Computed values

amorphous multicomponent oxide with In, Ga and Zn cations in a mole ratio of 2:3:1, O atom (bonded to 2 Ga and 1 Zn; 1.90 Å from the defect) at interstitial H (charge +1; as a hydroxyl; nearest metals Zn at 2.5 Å, Ga at 2.6 Å, In at 2.6 Å, In at 2.7 Å and In at 2.7 Å) | LAK on r2SCAN geometries (remark: such values missed their lab check; a learned potential made the glass) | ¹⁷O quadrupolar coupling constant C_Q 5.59 MHz
HfZrO4 (space group Pc), W on Hf's site, polar orthorhombic phase, Hf and Zr in alternate (001) planes, charge -1, spin 3/2, about C1 symmetry, nucleus: W with 6 O at 2.06 to 2.21 Å, part of the defect and with the most spin | PBEsol on HSE06 geometries (remark: transition-metal guests' couplings missed their lab check; much of the isotropic part may be the PAW potential's error; the PAW potential made test molecules' isotropic parts too large; the orbital term is left out, and may be large; the isotropic part lacks core polarization) | ¹⁸³W Fermi contact coupling a_iso -76.0 MHz
2-atom Sn cluster on Ru(0001) covered by a full monolayer of H in fcc hollow sites, lowest-energy non-flat-lying structure | r2SCAN+rVV10 (remark: the heaped form may be barely stable, or a saddle) | min. d(Sn–Sn), intracluster 2.75 Å | min. distance to a surface hydrogen atom 2.18 Å | Q_Bader of the cluster 0.56 e | net Hirshfeld spin moment of the cluster 1.4 Bohr magnetons | cluster–support adhesion energy, E_adh (gas-phase cluster fixed in the adsorbed geometry as reference, positive for binding) 2.18 eV
hydroxylated monoclinic HfO2(001) surface (7.6 bridging OH/nm²), N atom (in C8H25N4Sn; bonded to 2 C and Sn; accepting an H bond from O) of reacted Sn(NMe2)4 (turned into C8H25N4Sn (with H from the slab, on Hf and O)), adsorption density 0.95 nm⁻² | r2SCAN ΔSCF on r2SCAN+rVV10 geometries (remark: not checked against measurements; other products may be lower) | N 1s core-level shift relative to N bonded to 2 C and Sn in gas-phase Sn(NMe2)4 -0.07 eV | initial-state N 1s CLS (ref.: N bonded to 2 C and Sn in gas-phase Sn(NMe2)4) 0.87 eV | final-state (screening) part of the N 1s shift relative to N bonded to 2 C and Sn in gaseous Sn(NMe2)4 -0.94 eV
an In dangling bond (backed by two P and one O) near the interface of Al2O3 on In-terminated InP(001), 0.4 Å into the InP from interface 2, the lower cation-terminated (001) face of InP against Al2O3, total charge 0, reaction: In• + NH3 → In-NH2 + H | r2SCAN (remark: one path at one site in one model; the released atom ends up bonded, not free; not checked against measurements) | reverse activation energy 0.75 eV
HfNI2 + H → HfNI + HI reaction with all species adsorbed on Hf/N-terminated HfN(100) | harmonic transition-state theory on optB88-vdW//rev-vdW-DF2 (remark: the same calculation in rev-vdW-DF2 missed its lab check on barriers; close to its periodic image, so may depend on the cell's size; freeing the products takes more than this barrier; the path's real top is probably higher; only an estimate, as no saddle converged; a reactant or product has no intact minimum) | log₁₀(k_1/s⁻¹), forward step, per site with θ = 1 for each adsorbed reactant, T = 200 °C -20.5 | log₁₀(k_1/s⁻¹), forward step, per site with θ = 1 for each adsorbed reactant, T = 300 °C -14.7 | log₁₀(k_1/s⁻¹), forward step, per site with θ = 1 for each adsorbed reactant, T = 400 °C -10.6
freestanding hexagonal BN monolayer with one B atom replaced by Zn and one H atom adsorbed next to it | HSE06 (remark: such sites, shapes and spins missed their lab check) | Bader net charge on zinc in charge state -1 0.55 e | nearest-neighbor distance of the H atom (to N) in the -1 charge state 1.01 Å | Bader net charge on hydrogen in charge state -1 0.45 e | total spin magnetisation (q = -2) 0.0 Bohr magnetons | nearest-neighbor distance of the Zn atom (to H) in the -2 charge state 1.60 Å | Bader net charge on zinc in charge state -2 1.03 e
bare amorphous Al2O3, C atom (bonded to 2 O and C) of intact adsorbed acetic acid, coverage 0.90 per nm² | PBEsol ΔSCF on r2SCAN+rVV10 geometries (remark: not checked against measurements; one small patch, and a learned potential made the glass; at best metastable, as a reacted form is lower; less sure, as electrons probably drifted into a level that the hole pulls down) | C 1s binding energy shift relative to C bonded to 2 O and C in gas-phase AcOH 0.42 eV
aqueous cleavage of the Zn-O bond of Zn(OH)(H2O)2-OZn(OH)(H2O)2 (a cluster model of an oxide of In, Ga, Zn or Sn, such as IGZO or ITO) by HO2⁻ (keeping its O-O bond), with 3 extra explicit water molecules and 1 M etchant, route where the new group first attaches to the metal | ωB97M-V/SMD//B3LYP-D4 (remark: this method missed its lab check; in ωB97M-V/SMD it lies below a neighboring minimum, so is no barrier from that side; includes the metal's uptake of water; the metal may hold too few waters; forms with a further bridge, which can be much lower, were left out) | Gibbs free energy difference ΔG at 25 °C of transition state 1 (Zn-O formation accompanied by H transfer) with respect to the sum of the isolated reactants -29.3 kJ/mol
initially bare Au(100), after adsorbing 8.9 I per nm², 1.34 nm² cell | r2SCAN+rVV10 (remark: a rebuilt layer, which a real surface needn't reach) | Q_Bader (mean) of added I bound to 2 Au -0.08 e | ⟨d(I–Au)⟩ for added I bonded to 2 Au 2.743 Å
amorphous ternary oxide containing gallium and zinc in a mole ratio of 2 to 1, O atom (bonded to 3 Ga at 1.86 to 1.95 Å) (the lower in coupling of 2 such), quenched sample no. 5, free of defects | r2SCAN (remark: such values missed their lab check; a learned potential made the glass) | ¹⁷O quadrupolar coupling constant C_Q 4.84 MHz | asymmetry η_Q of the quadrupole coupling tensor 0.32
rocksalt MgO, complex formed by a substitutional N impurity at the O site and a substitutional Ti impurity at the Mg site (N_{O}–Ti_{Mg}), charge -1, spin 1, about C2 symmetry, nucleus: O with 6 Mg at 2.09 to 2.12 Å, 4.71 Å from the atom with the most spin, mean of 4 alike | r2SCAN on HSE06 geometries (remark: in a test radical the isotropic part was over 25% off the all-electron value) | a_iso(¹⁷O) -0.53 MHz | uniaxial hyperfine constant b of the oxygen-17 nucleus (A∥ = a + 2b) -0.13 MHz